Computed values

According to r2SCAN, BaCa$_{6}$Mg$_{6}$ (Immm) has a single-crystal elastic constant C11 of 42.0 GPa, a single-crystal elastic constant C12 of 17.2 GPa, a single-crystal elastic constant C13 of 11.5 GPa, a single-crystal elastic constant C22 of 43.6 GPa, a single-crystal elastic constant C23 of 9.0 GPa and a single-crystal elastic constant C33 of 51.9 GPa.